| Compound | System | Theory | Remark | Lowest stable charge [e] |
|---|---|---|---|---|
| low quartz (silicon(IV) oxide) | V_Si defect | HSE06 hybrid DFT | v_Si(-4) may not be converged; shallow levels aren't counted | -4 |
| corundum (aluminum(III) oxide) | Hᵢ-Hᵢ complex | HSE06 hybrid DFT | shallow levels aren't counted | -2 |